Computed values

Within HSE06 on r2SCAN geometries, an O atom (bonded to 2 Ga and 1 Zn; 3.83 Å from the defect) at interstitial H (charge -1; as a hydroxyl; nearest metals Ga at 2.3 Å, Zn at 2.5 Å, Ga at 2.7 Å, Ga at 2.8 Å and Zn at 3.0 Å) in amorphous InGaZnO₄ with a low mass density of 4.75 g cm⁻³ (remark: such values missed their lab check; a learned potential made the glass; it may ionize in a larger cell; metals trap two of the electrons, and in HSE06 such forms are almost never as stable as charge +1; includes a lasting rearrangement of the glass) is found to have a ¹⁷O NMR quadrupolar coupling parameter C_Q of 5.79 MHz.